Computed values

crystal & system & method & remark & result \\
\hline
Al substituting for Mo at the coincidence interface of tetragonal MoSi$_2$(110) with O-terminated α-quartz SiO$_2$(0001) & substituting on the most compressed Mo site, one solute atom per 1.59 nm², matched at 9:7 surface cells, rotated by 19°, SiO2 strained by 4.4% and 4% & r²SCAN & not checked against measurements; an idealized interface, with no sites tried inside the SiO2; the partner has distorted & bulk-to-segregation-site energy difference for the solute, substitutional in bulk MoSi$_2$ as reference (negative = exothermic segregation) -1.20 eV \\
substitutional B on an Si site at the coincidence interface between tetragonal MoSi$_2$(110) and Ru(0001) & one solute atom per 1.24 nm², matched at 7:19 surface cells, rotated by 4.2°, Ru strained by 1.6% and 1.3% & GGA-PBEsol & not checked against measurements; an idealized interface, with no sites tried inside the Ru & solute segregation energy to the energetically preferred site from a substitutional site in bulk MoSi$_2$ (negative if bound) -0.60 eV \\
tetragonal MoSi$_2$(110)/graphene-bilayer coincidence interface with Al replacing Si & one solute atom per 0.71 nm², matched at 4:13 surface cells, rotated by 13.9°, graphene strained by 2.1% and 1.8% & RPBE+D4 & not checked against measurements; an idealized interface, with no sites tried inside the graphene & solute segregation energy to the energetically preferred site from a substitutional site in bulk MoSi$_2$ (negative if bound) -0.41 eV \\
substitutional Cu on an Si site at the coincidence interface between tetragonal MoSi$_2$(110) and Si-terminated cubic 3C-SiC(111) & substituting on the most open Si site, one solute atom per 0.71 nm², matched at 4:9 surface cells, rotated by 0.1°, SiC strained by -2% and -2.3% & r²SCAN & not checked against measurements; an idealized interface, with no sites tried inside the SiC & bulk-to-segregation-site energy difference for the solute, substitutional in bulk MoSi$_2$ as reference (negative = exothermic segregation) 0.20 eV \\